Formula & Space group & Method & Remark & E$_{mix}$ (ref. CuNbO$_{3}$ and AgNbO$_{3}$, both P21/c) [meV/atom] \\
\hline
monoclinic CuAgNb$_{2}$O$_{6}$ & P2$_{1}$ & PBEsol+U & doubtful: it includes the strain energy of another functional's geometry & 14.24 \\
triclinic CuAg$_{3}$Nb$_{4}$O$_{12}$ & P1 & HSE & doubtful: it includes the strain energy of another functional's geometry & 16.16 \\